DFT results

formula; space group; system; functional; remark; result
tetragonal Hf3TiPd2; P4mm; ε_biax = -2.4% in the (001) plane; MACE-MPA-0 (machine-learned potential); -; "strain energy E_s 7.695 meV atom⁻¹; mean in-plane stress σ_∥ (positive = tensile) -2.724 GPa"
GaVO4; Cmcm; -; PBEsol; -; "harmonic mean of the directional hole effective masses 1.757 m0; G_Hill 58.70 GPa; E_VRH 148.1 GPa; Poisson's ratio ν_H in the Hill approximation 0.262; polycrystalline longitudinal elastic wave velocity v_l 6.396 km/s"
In2Ga3AsBi4; R3m; -; PBEsol; -; "G_Hill 17.71 GPa; E_VRH 46.62 GPa; elastic stiffness constant C11 68.17 GPa; elastic stiffness constant C12 32.84 GPa; elastic stiffness constant C13 25.96 GPa; elastic stiffness constant C33 73.80 GPa"
rock-salt ZnTe; -; -; SCAN; -; "density of states N(E) averaged over approximately E_F ± 0.2 eV 0.489 states/eV per atom; Fermi-surface average of v_F 6.490 10⁵ m/s"
trigonal Sc3In2GaN6; P3m1; strained +2.25% in shear between [1-100] and [0001]; optPBE-vdW; -; calculated electronic band gap 1.21 eV
cubic Cs2NaHgF6; Fm-3m; at a pressure of 4 GPa; r2SCAN; doubtful: the average over energy may be far from the value at the Fermi level itself, and can even change the other way; density of states N(E) averaged over approximately E_F ± 0.2 eV 0.841 states/eV per atom
cubic antiperovskite Ca3SnO; -; ε_biax = +0.75% in the (111) plane; vdW-DF2; -; wavenumber of the lowest-lying optical phonon at the Brillouin zone centre (negative if imaginary) 99.22 cm^-1
orthorhombic LaAuZn2Ge; Imm2; -; r2SCAN; -; formation energy from the elements -0.61 eV/atom
trigonal Pb6STe5; P-3m1; -; LDA; -; "elastic stiffness constant C13 38.78 GPa; elastic stiffness constant C33 74.00 GPa; elastic stiffness constant C44 51.19 GPa; Poisson's ratio ν_H in the Hill approximation 0.244; polycrystalline longitudinal elastic wave velocity v_l 3.284 km/s; transverse elastic wave velocity in the polycrystal 1.911 km/s"
orthorhombic YNi2SiAs; Fmm2; -; rMS-RPBEl; -; average volume per atom 15.3 Å3/atom
cubic LiAgS; F-43m; -; SCAN0; -; calculated lowest direct band-gap energy E_dir 2.267 eV
orthorhombic TiHfGaAl; Pmmm; lattice fixed to that of TiNbGaAl; PBEsol; -; "density of states N(E) averaged over approximately E_F ± 0.2 eV 0.663 states/eV per atom; Fermi-surface average of v_F 4.772 10⁵ m/s"
double perovskite Sr2CrSbO6; C2/m; -; PBEsol; -; average volume per atom 12.1 Å3/atom
monoclinic CaMgScWO6; Cm; -; r2SCAN; -; formation energy from the elements -2.94 eV/atom
Al3BN3P; P3m1; -; PET-OMat-S (machine-learned potential); without LO-TO splitting; maximum zone-center phonon frequency (no LO-TO splitting) 909 cm^-1
orthorhombic BaCu3O4; Cmmm; ε_biax = +1% in the (010) plane; PBEsol+D3(BJ); -; "density of states N(E) averaged over approximately E_F ± 0.2 eV 0.334 states/eV per atom; spin polarization around the Fermi energy 0.63 %; maximum spin magnetic moment on a single atom 0.216 μ_B"